DFT results

AsLi2S4Tl (I-42m, No. 121); SevenNet-0 (machine-learned potential) (remark: doubtful: it relaxed to a cell whose proportions differ from the given one's by over 8%); average volume per atom: 23.0 Å^3/atom
GaIrLaY, thin film exposing the (010) face, thickness t ≈ 10 Å (ordered-cell indices), Al substitution at the outermost Ga sites; HISS+SOC; computed energy gap: 0.00 eV